Simulation summary

## NbRuN2 (P-6)
LDA results
remark: doubtful: it includes the strain energy of another functional's geometry
formation energy: -0.87 eV/atom

## Pb2SeTe, freestanding sheet
HSE03 results
calculated band gap: 1.20 eV